Computed values

Pb2F2ClBr (No. 99); hybrid DFT (HSE06); calculated smallest direct gap: 4.076 eV